Computed values

When Al2 In1 N3 (Amm2) is calculated with hybrid DFT (HSE06), the calculated bandgap is 2.67 eV.